Simulation summary

Formula, Symmetry, System, Functional, Result
Zn3Sc3O, No. 227, -, DFT-r2SCAN, R at λ = 450 nm 44 %; R at λ = 550 nm 48 %; R at λ = 633 nm 56 %; R at λ = 650 nm 58 %
Ag5Se2F, No. 8, -, DFT-r2SCAN, Ag 4d partial density of states at the Fermi level per eV per Ag atom 0.059; Se 4p partial density of states at the Fermi level per eV per Se atom 0.46; F 2p partial density of states at the Fermi level per eV per F atom 0.016
PdPtAuBi, F-43m, -, DFT-r2SCAN, formation energy -0.09 eV per atom
Ni3Pr7, No. 186, -, DFT-r2SCAN, "bare plasma frequency ω_pl 1.81 eV; root mean square (RMS) electron velocity on the Fermi surface 1.90 ×10⁵ m/s; ρλ 30.4 ×10⁻¹⁶ Ω m²; ω_p,min 1.70 eV; Drude plasma energy (maximum over directions) 2.02 eV; ρ × λ (best axis) 24.8 ×10⁻¹⁶ Ω m²"
Al7Ga2Mo2, No. 12, -, DFT-r2SCAN, imaginary part of the interband dielectric function at 0.5 eV 36; imaginary part of the interband dielectric function at 0.75 eV 20; imaginary part of the interband dielectric function at 1 eV 16; imaginary part of the interband dielectric function at 1.25 eV 20; imaginary part of the interband dielectric function at 1.5 eV 20; imaginary part of the interband dielectric function at 2 eV 18
SnFeMn, No. 63, -, DFT-r2SCAN, shear modulus G 54.8 GPa; elastic modulus (E) 139 GPa; Poisson coefficient 0.27; mass density 7.95 g cm⁻³; bulk modulus of elasticity 97.9 GPa; elastic anisotropy (universal index) 0.49
LaSrSeS, No. 160, -, r²SCAN+rVV10, Sr 4d partial density of states at the Fermi level per eV per Sr atom 0.32; La 5d partial density of states at the Fermi level per eV per La atom 1.02; La 4f partial density of states at the Fermi level per eV per La atom 0.16; Se 4p partial density of states at the Fermi level per eV per Se atom 0.066; S 3p partial density of states at the Fermi level per eV per S atom 0.059
KHf2As3O12, No. 167, -, DFT-r2SCAN, shear modulus G 41.2 GPa; elastic modulus (E) 109 GPa; Poisson coefficient 0.33; mass density 4.65 g cm⁻³; bulk modulus of elasticity 106 GPa; elastic anisotropy (universal index) 0.78
Au2Ga2Bi, I4/mmm, -, DFT-r2SCAN, R at λ = 450 nm 70 %; R at λ = 550 nm 72 %; R at λ = 633 nm 71 %; R at λ = 650 nm 72 %
Sr3Ag3Sn, C2/m, 119Sn Mössbauer spectrum, DFT-r2SCAN, isomer shift at Sn nuclei (CaSnO3 or SnO2 standard) 1.91 mm/s; quadrupole splitting ΔE_Q of Sn -0.54 mm/s; principal component of the electric field gradient at the tin site 6.56 ×10²¹ V/m²; Sn-site field-gradient asymmetry parameter 0.04
Sm2Pd2Pb, P4/mbm, -, DFT-r2SCAN, average volume of samarium atoms by Bader partitioning 18.9 Å3; average volume of palladium atoms by Bader partitioning 24.0 Å3; average volume of lead atoms by Bader partitioning 31.0 Å3
RuUH6, No. 166, -, DFT-r2SCAN, formation energy -0.28 eV per atom